Simulation summary

Within PBEsol+D3(BJ), Li6O2ClBr (P4/mmm) (+1.2% uniaxial strain along [001]) is found to have a ΔE vs. the undeformed cell of 0.475 meV/atom and a uniaxial tensile stress (negative in compression) of 1.120 GPa. Within CHGNet 0.3.0 (machine-learned potential), ordered Ge₀.₁₂₅Si₀.₈₇₅ (Amm2) (ε_[001] = +1%, uniaxial) is found to have a ΔE vs. the undeformed cell of 0.384 meV/atom and a uniaxial tensile stress (negative in compression) of 0.610 GPa. Within MACE-MPA-0 (machine-learned potential), lacunar spinel Mo₄AlS₈ (F4̄3m) (+0.75% (001) biaxial strain) is found to have a ΔE vs. the undeformed cell of 0.924 meV/atom and a mean biaxial stress (tension positive) of 1.079 GPa. SnGeSb₄Te₈ (Cm) (-1.5% (100) biaxial strain) was studied in PBE+D3(BJ), where its ΔE vs. the undeformed cell equals 3.198 meV/atom and its mean biaxial stress (tension positive) equals -1.115 GPa.